Simulation summary

Within HSE06 (relaxed in HSE06), an interstitial H2O (molecular or as 2 OH) in low-density amorphous InGaZnO4 (ρ = 4.75 g/cm³) (at a site beside a void where it rests at charge 0 as two hydroxyls, with O bonded to Zn at 2.03 Å, Zn at 2.07 Å, In at 2.20 Å, and O bonded to Zn at 1.95 Å, In at 2.19 Å) (remark: a learned potential made the glass; not checked against measurements, and a related check on crystals missed; one site in one model; includes a lasting rearrangement of the glass) is found to have an energy difference ΔE (two hydroxyls minus intact molecule) of -0.26 eV. Within DD-PBE0, one added water molecule (whole or as two hydroxyls) in amorphous Ga-Zn oxide (Ga:Zn = 5:1) (at a site beside a void where it rests at charge 0 as two hydroxyls, with O bonded to Ga at 1.91 Å, Zn at 2.08 Å, and O bonded to Ga at 1.95 Å, Zn at 2.08 Å, Ga at 2.09 Å) (remark: a learned potential made the glass; not checked against measurements, and a related check on crystals missed; one site in one model) is found to have an energy difference ΔE (two hydroxyls minus intact molecule) of -0.45 eV. one extra H2O molecule (intact or dissociated into two OH groups) in amorphous In-Ga-Zn-O (In:Ga:Zn = 3:2:1) (at a site beside a void where it rests at charge 0 as two hydroxyls, with O bonded to In at 2.19 Å, In at 2.27 Å, In at 2.38 Å, and O bonded to Ga at 1.96 Å, Ga at 2.02 Å) was studied in r2SCAN meta-GGA (remark: a learned potential made the glass; not checked against measurements, and a related check on crystals missed; one site in one model), where its energy difference ΔE (two hydroxyls minus intact molecule) equals -0.18 eV. one extra H2O molecule (intact or dissociated into two OH groups) in amorphous In-Ga-Zn-O (In:Ga:Zn = 1:2:1) (at a site beside a void where it rests at charge 0 as two hydroxyls, with O bonded to Ga at 1.88 Å, Ga at 1.90 Å, and O bonded to Ga at 1.98 Å, Ga at 2.00 Å) was studied in DD-PBE0 (remark: a learned potential made the glass; not checked against measurements, and a related check on crystals missed; one site in one model), where its energy difference ΔE (two hydroxyls minus intact molecule) equals -0.58 eV. one extra H2O molecule (intact or dissociated into two OH groups) in amorphous In-Ga-Zn-O (In:Ga:Zn = 1:1:2) (at a site beside a void where it rests at charge 0 as two hydroxyls, with O bonded to Ga at 1.85 Å, Zn at 2.07 Å, and O bonded to Zn at 2.03 Å, In at 2.19 Å, Zn at 2.44 Å) was studied in HISS (remark: a learned potential made the glass; not checked against measurements, and a related check on crystals missed; one site in one model), where its energy difference ΔE (two hydroxyls minus intact molecule) equals -0.47 eV. Within HISS, amorphous In2O3 after uptake of one water molecule (molecular, or dissociative to give two OH) (at a site beside a void where it rests at charge 0 as two hydroxyls, with O bonded to In at 2.14 Å, In at 2.20 Å, and O bonded to In at 2.15 Å, In at 2.22 Å, In at 2.23 Å) (remark: a learned potential made the glass; not checked against measurements, and a related check on crystals missed; one site in one model) is found to have an energy difference ΔE (two hydroxyls minus intact molecule) of -0.89 eV. one added water molecule (whole or as two hydroxyls) in amorphous In-Zn oxide (In:Zn = 1:5) (at a site beside a void where it rests at charge 0 as two hydroxyls, with O bonded to Zn at 1.94 Å, Zn at 2.08 Å, Zn at 2.12 Å, and O bonded to Zn at 1.95 Å, Zn at 1.99 Å, Zn at 2.44 Å) was studied in HSE06 hybrid DFT (remark: a learned potential made the glass; not checked against measurements, and a related check on crystals missed; one site in one model; includes a lasting rearrangement of the glass), where its energy difference ΔE (two hydroxyls minus intact molecule) equals -0.91 eV.